First-principles data

r2SCAN+U predicts that Mg2FeNb2O8 in C2/c (remark: the magnetic order is undecided) has a total magnetic moment per atom of 0.31 μ_B/atom. r²SCAN predicts that rubidium hexachloroplumbate in Fm-3m, no. 225 has a total magnetic moment per atom of 0.00 μ_B/atom. optB86b-vdW gives NbMoS4 in P-6m2 a total magnetic moment per atom of 0.00 μ_B/atom. HSE06 gives BaF4OTi in Pbcm, No. 57 a total magnetic moment per atom of 0.00 μ_B/atom. r2SCAN+U predicts that CuNiMnO4 in Imma has a total magnetic moment per atom of 0.57 μ_B/atom. r²SCAN predicts that CsRb$_2$Ho(PO$_4$)$_2$ in P-3m1, no. 164 (remark: 4f moments left out) has a total magnetic moment per atom of 0.00 μ_B/atom. PBEsol predicts that MoAl$_4$ in Cm, no. 8 has a total magnetic moment per atom of 0.00 μ_B/atom. r2SCAN+rVV10 predicts that WRu$_3$ in P-6m2, no. 187 has a total magnetic moment per atom of 0.00 μ_B/atom. r²SCAN gives Mn$_3$Co$_3$Ga$_2$ in R3m, no. 160 a total magnetic moment per atom of 0.77 μ_B/atom. r²SCAN gives Mn$_2$FeAl$_3$ in C2/m, no. 12 a total magnetic moment per atom of 0.00 μ_B/atom. rev-vdW-DF2 predicts that silicon monosulfide in Cmc2$_1$, no. 36 has a total magnetic moment per atom of 0.00 μ_B/atom. r²SCAN gives Ca$_2$NiAlO$_5$ in Ima2, no. 46 a total magnetic moment per atom of 0.11 μ_B/atom.